Calculated properties

FeTlNaCl5 (C2/c, monoclinic) was studied in r2SCAN+U+rVV10 shifted to the HSE06 gap, where its calculated energy difference ΔE (absorption onset minus band gap) equals 0.02 eV, its direct-transition absorption onset at α = 10 × 10⁴ cm⁻¹ equals 2.82 eV, its direct-transition absorption coefficient α(589 nm) equals 0.00 per μm and its limiting efficiency of a 0.5-micrometre-thick solar cell based on the direct absorption spectrum equals 8.4 %.
Within r2SCAN, PdRhFe2 (P4/mmm, tetragonal) is found to have an electric field gradient (EFG) Vzz at iron nuclei of -0.76 ×10²¹ V/m², a ηQ(Fe) of 0.00, an electric field gradient (EFG) Vzz at rhodium nuclei of 1.30 ×10²¹ V/m², a ηQ(Rh) of 0.00, an electric field gradient (EFG) Vzz at palladium nuclei of -0.68 ×10²¹ V/m² and a ηQ(Pd) of 0.00.